{"compound": "6-atom rhodium cluster on the α-cristobalite SiO2(101) surface functionalized with 4.9 NH2 groups per nm²", "system": "unreacted on the surface", "method": "r2SCAN+rVV10", "remark": "this method missed its lab check; may include a change of the surface itself; the surface is metastable, as it has a lower form; the flat form isn't level", "ΔE(upright or heaped − flat-lying) [eV]": -1.55}
{"compound": "bare TiO2 anatase (101) surface", "system": "C atom (bonded to 3 H and Al; one of 2 alike) of intact adsorbed AlMe3, adsorption density 0.86 nm⁻²", "method": "HSE06 ΔSCF on r2SCAN+rVV10 geometries", "remark": "its lab check passed, but had no case like this", "C 1s BE (vs. E_vac of the adsorbate-free surface, one-point calibration to experiment) [eV]": 288.06}
{"compound": "amorphous GaZnO_x (Ga/Zn = 2/1)", "system": "Zn atom (bonded to 4 O; 3.69 Å from the defect) at an O vacancy (charge 0; the missing O was bonded to 2 Ga and 1 Zn; nearest metals Ga at 1.5 Å, Ga at 1.6 Å, Zn at 1.6 Å, Zn at 3.7 Å and Ga at 3.8 Å)", "method": "HSE06 on r2SCAN geometries", "remark": "such values missed their lab check; a learned potential made the glass", "zinc-67 quadrupolar coupling C_Q [MHz]": 27.0}
{"compound": "orthorhombic MoN (molybdenum mononitride)", "space_group": "Pnma, #62", "system": "Os impurity, element-rich limits at μi = μi(pure element) or where a vacancy formation energy reaches zero, other compounds neglected", "method": "PBEsol on r2SCAN geometries", "remark": "not checked against measurements; the perfect host can distort, which makes this less sure; this route is in doubt", "equilibrium activation energy for diffusion by the interstitial mechanism, relative to its most stable site (Mo-rich limit) [eV]": 8.59, "equilibrium activation energy for diffusion by the interstitial mechanism, relative to its most stable site (N-rich limit) [eV]": 9.66}
{"compound": "cubic Al (aluminum)", "space_group": "Fm-3m, #225", "system": "S_Al", "method": "PBEsol", "remark": "this method missed its lab check", "change in defect formation energy at -1.5% volumetric strain under hydrostatic deformation [meV]": 31, "change in defect formation energy at +1.5% volumetric strain under hydrostatic deformation [meV]": -36, "formation energy relative to the unstrained crystal at -2% biaxial strain in the (111) plane, most stable orientation [meV]": 31, "formation energy relative to the unstrained crystal at +2% biaxial strain in the (111) plane, most stable orientation [meV]": -103, "formation energy at -1% strain under [100] uniaxial stress relative to the unstrained crystal, energetically most favourable orientation [meV]": 6, "formation energy at +1% strain under [100] uniaxial stress relative to the unstrained crystal, energetically most favourable orientation [meV]": -6}
{"compound": "RuCl4 on Ru(0001) with 5.9 preadsorbed Cl atoms per nm²", "system": "surface cell area 1.02 nm²", "method": "rev-vdW-DF2", "remark": "this method missed its lab check on clean surfaces; an adsorbed state may be short-lived", "ΔE_ads (negative for stable adsorption) [eV]": -2.92}
{"compound": "an O vacancy with added H near the interface of amorphous La2O3 on amorphous SiO2", "system": "3.1 Å into the amorphous La2O3 from interface 1", "method": "HISS", "remark": "one site in one model; shallow levels aren't counted; the passivant doesn't stay bonded at the defect; includes a wider rearrangement of the stack", "stable charge state at the VBM of amorphous La2O3 [e]": 3, "defect charge state with the Fermi level at the conduction band edge of amorphous La2O3 [e]": -1}
{"compound": "gas-phase dissociative ionization e⁻ + WCl5(NMe3) → WCl5 + NMe3⁺ + 2 e⁻", "method": "PBE0-D3(BJ)//ωB97X-D3(BJ)", "remark": "not checked against measurements", "thermochemical threshold at 0 K [eV]": 8.60}
{"compound": "monoclinic zirconia", "system": "Y_Zr, charge +1, spin 1, about C1 symmetry, nucleus: Zr with 7 O at 2.09 to 2.17 Å, 2.17 Å from the atom with the most spin", "method": "DD-PBE0 on HSE06 geometries", "remark": "a lower, rearranged state exists; the isotropic part is numerically unsure by about 3 MHz; the isotropic part lacks core polarization", "⁹¹Zr Fermi contact term A_iso [MHz]": 11.6}
{"compound": "B/Ir(100) (single adatom)", "method": "r2SCAN+rVV10", "minimum adatom–Ir distance in the ground-state adsorption geometry [Å]": 2.09, "vertical adatom height in the most favourable adsorption site, referenced to the clean surface's outermost atom [Å]": 0.78, "Bader charge at the most stable site [e]": 0.23, "adatom local spin magnetic moment, magnitude, by Hirshfeld analysis at the energetically most favorable site [Bohr magnetons]": 0.00}
{"compound": "amorphous InGaZnO_x (In/Ga/Zn molar ratio 5/1/3)", "system": "Ga atom (bonded to 4 O; 2.30 Å from the defect) at interstitial H (charge +1; as a hydroxyl; nearest metals Ga at 2.3 Å, In at 2.5 Å, Ga at 2.8 Å, In at 2.9 Å and Zn at 3.0 Å)", "method": "r2SCAN", "remark": "not checked against measurements; a learned potential made the glass; includes a lasting rearrangement of the glass; without the cell's charged background, about 0.2 eV higher per unit of positive charge; with the core hole its sign may differ", "initial-state Ga 1s core-level shift (CLS) from the mean Ga binding energy in the defect-free film [eV]": 0.17, "initial-state Ga 1s core-level shift (CLS) from the same atom's binding energy in the pristine structure [eV]": 0.23}
{"compound": "gaseous TeF5", "system": "name: tellurium pentafluoride", "method": "G0W0@ωB97X-D3(BJ)//ωB97X-D3(BJ)", "remark": "not checked against measurements", "binding energy of the occupied level numbered 7 from the HOMO, degenerate sets counted once [eV]": 18.5, "binding energy of the occupied level numbered 8 from the HOMO, degenerate sets counted once [eV]": 18.9, "binding energy of the occupied level numbered 9 from the HOMO, degenerate sets counted once [eV]": 19.3, "binding energy of the occupied level numbered 10 from the HOMO, degenerate sets counted once [eV]": 23.3, "binding energy of the occupied level numbered 11 from the HOMO, degenerate sets counted once [eV]": 23.8, "binding energy of the occupied level numbered 12 from the HOMO, degenerate sets counted once [eV]": 37.2}
{"compound": "alpha-alumina", "system": "Ge_Al–Mg_Al center, lowest formation energy configuration for each q", "method": "DD-r2SCAN", "remark": "the supercell may bias an open shell's anisotropy; not checked against measurements", "lowest of the three principal elastic dipole components, charge +1, Fermi level pinned to the VBM (positive = lattice dilation) [eV]": 5.6, "intermediate principal value of the elastic dipole tensor (positive = expansive) for charge state +1, Fermi level at the VBM [eV]": 10.2, "largest eigenvalue of the defect force-dipole tensor at charge +1, with the Fermi level at the valence band edge (positive when the defect expands the lattice) [eV]": 17.2}
{"compound": "amorphous InGaO_x (In/Ga = 3/1)", "system": "O atom (bonded to 1 In and 2 Ga; 2.79 Å from the defect) at interstitial H (charge -1; as H on metal; nearest metals Ga at 1.6 Å, In at 2.4 Å, In at 3.1 Å, In at 3.3 Å and Ga at 3.6 Å)", "method": "r2SCAN", "remark": "not checked against measurements; a learned potential made the glass; usually not the lowest form at this charge; includes a lasting rearrangement of the glass; without the cell's charged background, about 0.2 eV higher per unit of positive charge; with the core hole its sign may differ", "initial-state O 1s core-level shift (CLS) from the mean O binding energy in the defect-free film [eV]": 0.38, "initial-state O 1s core-level shift (CLS) from the same atom's binding energy in the pristine structure [eV]": -0.13}
{"compound": "CC(O)CC(CF3)O adsorbed on θ-CuAl2(101) (Al/Cu-terminated)", "method": "optB88-vdW//rev-vdW-DF2", "remark": "the same calculation in rev-vdW-DF2 missed its lab check", "formation energy relative to CH4(g), H2O(g), HF(g) and H2(g) [eV]": 7.55}
{"compound": "dissociation of adsorbed CH2CC into adsorbed CH2 and C2 on the Al-terminated Ni2Al3(10-11) surface", "method": "r2SCAN+rVV10//rev-vdW-DF2", "remark": "not checked against measurements", "ΔrE for separately adsorbed species [eV]": 0.35}
{"compound": "Si(111) whose top-layer Si atoms each carry one H", "system": "etch step F2(g) → F (on a further Si) + F (on the site's own Si), with the surface's Si-Si (the named bond) and Si-Si parted, and Si-H formed (the first reaction of F2 near the Si-Si back bond of (*Si)2SiF2; once the site has reacted with 1 HF), 1.15 nm² surface cell", "method": "r2SCAN+rVV10", "remark": "not checked against measurements", "adsorption energy of the unreacted molecule (negative = exothermic) [eV]": -0.11, "reaction energy from the separated reactants to the product [eV]": -6.14}
{"compound": "layer of atomic H on the Ni-terminated δ-Ni2Si(100) surface", "system": "b < a < c, θ(H) = 9.6 nm⁻²", "method": "rev-vdW-DF2", "remark": "this method missed its lab check on pure metals; the clean slab may be magnetic; metastable, as a structure with two adatoms bonded lies lower", "average adsorption energy per H atom with respect to ½ H2(g), negative for exothermic adsorption [eV]": -0.25}
{"compound": "NaTaO3 (perovskite)", "system": "(111) film, +2% epitaxial strain, P21/c structure, pseudocubic cell with a ≤ b ≤ c", "method": "LDA", "remark": "the same calculation in r2SCAN+rVV10 missed its lab check; r2SCAN+rVV10 missed a lab check of how strain shifts anatase's soft mode; the soft mode is very sensitive to the pseudopotentials", "polar soft-mode frequency ωSM along a [cm⁻¹]": 85, "frequency of the b-polarised soft phonon [cm⁻¹]": 85, "wavenumber of the soft transverse optical phonon polarised along c [cm⁻¹]": 81, "fraction of the a-axis ionic permittivity due to the soft mode": 0.52, "fractional soft-mode contribution to ε_ion along b": 0.52, "fractional soft-mode contribution to ε_ion along c": 0.89}
{"compound": "wurtzite AlN", "space_group": "P63mc", "system": "Ge on Al's site next to S on N's site, charge +1, spin 1/2, about Cs symmetry, nucleus: N with 3 Al at 1.88 to 1.92 Å and 1 Ge at 1.90 Å, 1.9 Å from the atom with the most spin, mean of 2 alike", "method": "HSE06", "remark": "this charge is never the stable one", "nitrogen-14 hyperfine interaction tensor eigenvalue closest to zero [MHz]": 42.0, "¹⁴N principal hyperfine coupling constant (middle by magnitude) [MHz]": 42.3, "principal ¹⁴N hyperfine coupling constant of largest magnitude [MHz]": 60.2, "core spin-polarisation contribution to the ¹⁴N Fermi contact term [MHz]": -5.26}
{"compound": "the aqueous oxidation of the Si-Si bond of Si(OH)3-SiH2CH3 (a cluster model of carbon-doped silicon) by H2O2", "system": "3 further explicit waters, etchant at 1 mol/L, multistep oxidation", "method": "ωB97M-V/SMD//B3LYP-D4", "remark": "this method missed its lab check", "G_rel of the reactant complex (RC) at 25 °C, with the infinitely separated reactants set to zero [kJ/mol]": 21.7, "ΔG‡(TS1) relative to separated reactants (Si–O formation + 3 H transfers, 25 °C) [kJ/mol]": 88.2, "Gibbs free energy of the intermediate (adduct) relative to the separated reactants at 25 °C [kJ/mol]": 56.7, "ΔG(25 °C) for separated reactants → TS2 (Si–Si and O–O cleavage with Si–O formation and H transfer) [kJ/mol]": 104.8, "relative Gibbs energy of the post-reaction complex (25 °C, separated reactants as zero) [kJ/mol]": -549.8}
{"compound": "P6₃mc phase of AlN with 1.39% of its aluminum atoms replaced by tin (6.7×10²⁰ cm⁻³)", "system": "periodically repeated neutral dopants, lattice constants fixed at the undoped r2SCAN values, no SOC", "method": "LAK on r2SCAN geometries", "remark": "not checked against measurements", "doped-to-undoped conduction band velocity ratio at the filling level for one electron per dopant, corrected for supercell band folding": 0.83, "unfolded conduction band (CB) weight at the Fermi level for an electron density equal to the dopant density [%]": 74, "Sn-derived fraction of the conduction band (CB) at the nominal Fermi level for one electron per impurity [%]": 7.1, "site-projected conduction-band weight (replaced atom, before doping, at the level reached with one electron per dopant) [%]": 0.7}
{"compound": "HfZrO4", "space_group": "Pc", "system": "F on O's site next to Y on Zr's site, polar orthorhombic phase, Hf and Zr in alternate (001) planes, charge 0, on the O site with 2 Zr at 2.04 to 2.16 Å and 1 Hf at 2.13 Å", "method": "r2SCAN", "remark": "such values missed their lab check, which had only other elements", "Zr 3d binding energy shift relative to defect-free bulk in the initial-state approximation (single atom 3.0 Å from the defect centre) [eV]": 0.16}
{"compound": "Sb_5 on clean TiC(100)", "system": "putative global minimum, unreacted with the surface", "method": "r2SCAN+rVV10", "remark": "this method missed its lab check", "binding energy per atom relative to isolated adatoms (positive = bound) [eV]": 0.54, "energy cost of splitting off one atom as an isolated adatom [eV]": 0.34, "energy released per atom on forming the adsorbed cluster from free gas-phase atoms (positive if exothermic) [eV]": 3.24, "fragmentation energy, N → 3 + 2 atoms, both fragments adsorbed [eV]": -0.03}
{"compound": "SiH2(NHtBu)2 adsorbed on bare wurtzite ZnO(10-10)", "system": "coverage 0.54 per nm², reacted: split into SiC8H21N2 (on O and Zn) and H (on Zn), 1 Si-H bond opened", "method": "RPBE-D3//r2SCAN+rVV10", "remark": "not checked against measurements; other products may be lower", "adsorption energy of the reacted state relative to the gas-phase molecule (negative if exothermic) [eV]": -3.16}
{"compound": "O interstitial near the amorphous HfO2/amorphous Al2O3 interface", "system": "z = 5.1 Å into a-Al2O3 (z = 0 at interface 2), nearest bonded atoms 2 O at q = +2 and 3 Al at q = -2", "method": "TASK", "remark": "one site in one model; a metastable level in HSE06; the defect moves or rebonds away from this site; the same calculation in HSE06 missed its lab check", "0/-1 trap level above the valence band edge of amorphous HfO2 [eV]": 1.16}
{"compound": "gaseous WCl5(SMe2)", "system": "name: pentachloro(dimethyl sulfide)tungsten", "method": "G0W0@ωB97X-D3(BJ)//ωB97X-D3(BJ)", "remark": "not checked against measurements", "binding energy of the occupied level numbered 13 from the HOMO, degenerate sets counted once [eV]": 14.2, "binding energy of the occupied level numbered 14 from the HOMO, degenerate sets counted once [eV]": 14.7, "binding energy of the occupied level numbered 15 from the HOMO, degenerate sets counted once [eV]": 15.4, "binding energy of the occupied level numbered 16 from the HOMO, degenerate sets counted once [eV]": 15.8, "binding energy of the occupied level numbered 17 from the HOMO, degenerate sets counted once [eV]": 16.5, "binding energy of the occupied level numbered 18 from the HOMO, degenerate sets counted once [eV]": 20.9}
{"compound": "amorphous InGaZnO_x (In/Ga/Zn molar ratio 2/3/1)", "system": "O atom (bonded to 1 In, 1 Ga and 1 Zn; 3.43 Å from the defect) at an O vacancy (charge 0; the missing O was bonded to 1 In and 2 Ga; nearest metals In at 1.3 Å, Ga at 1.8 Å, Ga at 2.4 Å, In at 3.3 Å and Zn at 3.5 Å)", "method": "LAK on r2SCAN geometries", "remark": "such values missed their lab check; a learned potential made the glass", "¹⁷O C_Q [MHz]": 4.19}
{"compound": "orthorhombic (Pca2_1) Hf0.5Zr0.5O2(001) ferroelectric capacitor with Nb(110) electrodes at zero bias", "system": "tFE = 8 cation layers, cation-ordered, Nb (bcc) strained to the FE, abrupt interfaces, single domain, P referenced to Fm-3m fluorite", "method": "r2SCAN+rVV10", "remark": "not checked against measurements", "out-of-plane E-field in the film (negative if depolarizing) [MV/cm]": -0.3}
{"compound": "bare Rh(111) surface", "system": "loss peak (mostly the C-H stretch of CH3 bonded to C; the higher in wavenumber of 2 such) in the infrared difference spectrum (after less before, reacting groups only, field normal to the surface, 20 cm-1 line width) of the step Et* + H* → C2H6 (earlier: C2H6 dissociates at a bond to H), cell area 1.0 nm²", "method": "r2SCAN+rVV10", "remark": "not checked against measurements; the product may have lower forms", "equivalent single-line IR intensity of the bleach (peak-height basis, per cell) [km/mol]": 9.9}
{"compound": "one CO molecule on free-standing monolayer H-phase MoS2 with a hole of one hexagonal ring (three Mo and three S columns)", "method": "rev-vdW-DF2 on r2SCAN+rVV10 geometries", "remark": "r2SCAN+rVV10 missed its lab check on the few such cases measured; the empty sheet may be in a higher spin state; the molecule can also react with the sheet", "physisorption energy (negative if bound) [eV]": -0.103}
{"compound": "TiSi2(C54)(001), rearranged from the bare surface, at 3.8 adsorbed S per nm²", "system": "1.57 nm² surface cell", "method": "r2SCAN+rVV10", "remark": "a rebuilt layer, which a real surface needn't reach", "pre-modification mean Bader charge of surface Ti that becomes bonded to 1 added S [e]": 1.22, "mean QTAIM (Bader) atomic charge of surface Ti in the modified surface, 1 added S attached [e]": 1.25, "pre-modification mean length of intact back-bonds to Si and Ti at surface Ti sites that receive 1 added S [Å]": 2.645, "average intact back-bond distance to Si and Ti on the modified surface, for surface Ti coordinated by 1 added S [Å]": 2.692}